Simulation summary

Rb8SeSTe2 in P2/m
functional: r2SCAN
Se–neighbour distance averaged over the 8 closest atoms: 3.525 angstrom
S–neighbour distance averaged over the 8 closest atoms: 3.460 angstrom

Cs2Rb2TeSe in Imma
functional: r2SCAN
Se–neighbour distance averaged over the 8 closest atoms: 3.614 angstrom